Calculated properties

When O3-type sodium thiochromite (-3% biaxial strain in the (0001) plane, other dimensions held) is calculated with GGA-PBEsol, the wavenumber of the lowest-lying optical phonon at the Brillouin zone centre (negative if imaginary) is 159.2 1/cm.